Q: What does r2SCAN+rVV10 give for monoclinic Pu₃Rb₂Se₆ (C2/m)?
A: The density of states at the Fermi level is 0.51 per eV per atom.